DFT results

- Ir(111) surface with a (2×2) overlayer of O in fcc hollows at 0.25 ML coverage, band of the antisymmetric Ir-O stretch of O bonded to two Ir and Ru (one mode per cell) at the reacting site after the step RuCp2 → Ru(C5H5)* + C5H5*, 1.0 nm² per periodic cell: rev-vdW-DF2 (remark: the product may have lower forms) mean bond distance of the stretching bonds 2.115 angstrom
- α-cristobalite SiO2(101) with 4.9 single silanols per nm², band of the symmetric C-H stretch of CH3 bonded to C (2 modes per cell) at the reacting site after the step O-H* + Hf(MeCp)2Me(OMe) → O-Hf(MeCp)2Me* + MeOH, 1.6 nm² cell: r²SCAN+rVV10 (remark: the product may have lower forms) mean bond distance of the stretching bonds 1.094 angstrom, axial component of the bond's Cartesian interatomic force constant 29.6 eV/Å²
- β-Si3N4(0001) with 6.0 NH2 and 6.0 NH per nm², band of the N-H stretch of weakly hydrogen-bonded NH bonded to two Si (2 modes per cell) at the reacting site before the step N-H* + B2H6 → N-B2H5* + H2, 1.5 nm² cell: rev-vdW-DF2 mean bond distance of the stretching bonds 1.032 angstrom
- InGaZnO4 (amorphous, surface OH: 6.9 nm⁻²), band of the Ga-O stretch of O bonded to Ga and Si (one mode per cell) at the reacting site before the step O-H* + O-SiH2(NHtBu)* → (O)2SiH2* + tBuNH2 (earlier: SiH2(NHtBu)2 binds at O-H and loses NHtBu as tBuNH2), 1.2 nm² per periodic cell: rev-vdW-DF2 (remark: one small patch, and a learned potential made the glass) mean bond distance of the stretching bonds 1.805 angstrom
- adsorbate-free Ru(0001), band of the C-C stretch of CH bonded to two C, Pt and Ru (mixed with the bend of CH bonded to two C, Pt and Ru; C-C stretch of C bonded to three C and Pt; the higher in wavenumber of 2 such; one mode per cell) at the reacting site after the step Pt(MeCp)Me3 → C9H15Pt* + H* (Pt(MeCp)Me3 dissociates at a C-H bond of the ring's methyl), 1.0 nm² per periodic cell: r²SCAN+rVV10 (remark: the product may have lower forms) mean bond distance of the stretching bonds 1.473 angstrom, axial component of the bond's Cartesian interatomic force constant 20.5 eV/Å², weight of the assigned motion in the band 38 %
- (0001)-oriented α-Al2O3 with a hydroxylated surface (15.3 bridging OH sites/nm²), band of the O-H stretch of weakly hydrogen-bonded OH bonded to two Al and Mo (one mode per cell) at the reacting site before the step O-H* + (O)2MoF4* → (O)3MoF3* + HF (earlier: MoF6 binds at O-H and loses F as HF, then the grafted group loses F as HF to another O-H), 1.4 nm² per periodic cell: DFT-PBEsol mean bond distance of the stretching bonds 0.976 angstrom
- OH–Si(111) with one OH on every atop site, band of the symmetric C-H stretch of CH3 bonded to Si (3 modes per cell) at the reacting site after the step O-H* + SiMe3(NMe2) → O-SiMe3* + HNMe2, 1.2 nm² per periodic cell: r²SCAN+rVV10 (remark: an idealized termination; the product may have lower forms) mean bond distance of the stretching bonds 1.094 angstrom, axial component of the bond's Cartesian interatomic force constant 30.0 eV/Å²
- HfO2 (amorphous, surface OH: 6.7 nm⁻²), band of the O-H stretch of weakly hydrogen-bonded OH bonded to two Hf (one mode per cell) at the reacting site after the step O-H* + O-HfCl3* → (O)2HfCl2* + HCl (earlier: HfCl4 binds at O-H and loses Cl as HCl), 1.2 nm² per periodic cell: DFT-PBEsol (remark: one small patch, and a learned potential made the glass; the product may have lower forms) mean bond distance of the stretching bonds 0.986 angstrom